When the gas-phase dissociative electron attachment e⁻ + RuMeF2 → RuF2⁻ + CH3 is calculated with CCSD(T)//ωB97X-D3(BJ) (remark: not checked against measurements), the thermochemical threshold energy at 0 K is -0.02 eV.
We ran r2SCAN+rVV10 on a free-standing (112) slab of tetragonal (P42/nmc) HfO₂ with 8 cation layers (orientation given for a 3.6 × 3.6 × 5.2 Å bulk cell, top and bottom each with 2 × (O exchanged for 2 F) per 36 Å²) (remark: not checked against measurements; it may have no barrier to the lower form; only metastable) and found that its mean bond length in cation layer 1 (counted from the face with the higher vacuum level) is 2.015 Å, its mean bond length in cation layer 2 (counted from the face with the higher vacuum level) is 2.131 Å, its mean bond length in cation layer 3 (counted from the face with the higher vacuum level) is 2.117 Å, its mean bond length in cation layer 4 (counted from the face with the higher vacuum level) is 2.125 Å, its mean bond length in cation layer 5 (counted from the face with the higher vacuum level) is 2.127 Å and its mean bond length in cation layer 6 (counted from the face with the higher vacuum level) is 2.118 Å.
When Te at a substitutional site (Te_Si) in diamond cubic elemental silicon [Fd-3m, No. 227] (charge +1, spin 1/2, about Td symmetry, nucleus: Si with 4 Si at 2.36 Å, 4.26 Å from the atom with the most spin, mean of 12 alike) is calculated with PBEsol on HSE06 geometries (remark: probably depends on the cell's size; sensitive to the k-mesh; rough, as it's sensitive to the k-mesh; the isotropic part lacks core polarization), the isotropic ²⁹Si hyperfine coupling a is -5.76 MHz and the axial ²⁹Si hyperfine coupling b (A∥ = a + 2b) is -0.05 MHz.
When a Zn atom (bonded to 4 O; 3.69 Å from the defect) at an O vacancy (charge 0; the missing O was bonded to 1 Ga and 2 Zn; nearest metals Ga at 1.4 Å, Zn at 1.6 Å, Zn at 2.4 Å, Zn at 3.2 Å and In at 3.5 Å) in low-density non-crystalline InGaZnO₄ (mass density 5.24 g/cm³) is calculated with r2SCAN (remark: such values missed their lab check; a learned potential made the glass), the quadrupole coupling C_Q of ⁶⁷Zn is -25.2 MHz and the field-gradient asymmetry η is 0.82.
We ran binary-encounter-Bethe (BEB) theory on Hartree-Fock orbitals with an ωB97M-V threshold on gaseous Y(SiH3)3 (name: tris(silyl)yttrium) (remark: not checked against measurements; Hartree-Fock's electronic state may differ from DFT's) and found that its electron-impact ionization rate coefficient (Maxwellian electrons, kT = 2 eV) is 1.2e-15 m³/s, its electron-impact ionization rate coefficient (Maxwellian electrons, kT = 3 eV) is 7.9e-15 m³/s, its electron-impact ionization rate coefficient (Maxwellian electrons, kT = 5 eV) is 4.1e-14 m³/s and its electron-impact ionization rate coefficient (Maxwellian electrons, kT = 10 eV) is 1.8e-13 m³/s.
When the gas-phase ion-pair formation e⁻ + Te(NMe2)(OH) → Te(NMe2)⁺ + OH⁻ + e⁻ is calculated with CCSD(T)//ωB97X-D3(BJ) (remark: not checked against measurements), the thermochemical threshold energy at 0 K is 8.36 eV.
When the removal of OH from gaseous TeO(OH) to leave TeO is calculated with r2SCAN-D4//ωB97X-D3(BJ) (remark: not checked against measurements), the bond dissociation energy at 0 K is 2.67 eV.
When a Cl-for-As substitution (Cl_As) in zinc blende gallium monoarsenide (charge +1, spin 1/2, about C3v symmetry, nucleus: As with 4 Ga at 2.44 to 2.45 Å, 10.19 Å from the atom with the most spin, mean of 3 alike) is calculated with DD-PBE0 on HSE06 geometries (remark: this charge is never the stable one), the quadrupole coupling eQVzz/h of ⁷⁵As is -3.68 MHz and the net spin on the atom (in its Voronoi cell) is 0.003 electrons.